DFT results

Formula, Symmetry, Case, Functional, V/N [A^3/atom]
Al3NiGd, #107, -, PBEsol, 17.7
Zr2HfGeO8, #82, -0.5% biaxial strain in the (001) plane, MACE-MPA-0 (machine-learned potential), 11.2
Ge3SiO8, #3, -0.75% biaxial strain in the (100) plane, rigid-ion Morse (force field), 9.0
zinc-blende aluminum phosphide, -, -2.4% biaxial strain in the (110) plane, PBE+D3(BJ), 19.6